[r²SCAN+rVV10 shifted to the HSE06 gap] C5H5Cl2CuNO (space group P21/c): principal index of refraction at λ = 589 nm with vibration direction 32° from c = 1.74, refractive index n at 15° from [100] (λ = 589 nm) = 1.89, refractive index at 589 nm for light polarized along b = 1.95
[r²SCAN shifted to the HSE06 gap] Na2BO2(OH) (space group Pnma): refractive index na at 589 nm = 1.54, refractive index at 589 nm for light polarized along b = 1.47, refractive index along the c axis at 589 nm = 1.55
[r²SCAN shifted to the HSE06 gap] NaAl(SeO4)2 (space group C2/m): refractive index na at 589 nm = 1.69, refractive index at 589 nm for light polarized along b = 1.69, refractive index along the c axis at 589 nm = 1.73
[r²SCAN shifted to the HSE06 gap + SOC] gallium iridium sulfide GaIrS (space group Pmn21): refractive index na at 589 nm = 4.71, refractive index at 589 nm for light polarized along b = 4.54, refractive index along the c axis at 589 nm = 4.53
[r²SCAN shifted to the HSE06 gap] thallium strontium fluoride Tl2SrF8 (space group C2/m): principal index of refraction at λ = 589 nm with vibration direction 34° from c = 1.67, refractive index n at 22° from [100] (λ = 589 nm) = 1.72, refractive index at 589 nm for light polarized along b = 1.72
[r²SCAN+U shifted to the HSE06 gap] AgFeCr2O8 (space group P-3m1): refractive index perpendicular to the c axis at 589 nm = 2.57, refractive index along the c axis at 589 nm = 2.44
[r²SCAN shifted to the HSE06 gap] lutetium bismuth oxide LuBiO3 (space group Pnma): refractive index na at 589 nm = 2.33, refractive index at 589 nm for light polarized along b = 2.36, refractive index along the c axis at 589 nm = 2.40
[r²SCAN+rVV10 shifted to the HSE06 gap] cesium rubidium gold bromide CsRbAuBr (space group R3m): refractive index perpendicular to the c axis at 589 nm = 1.97, refractive index along the c axis at 589 nm = 1.95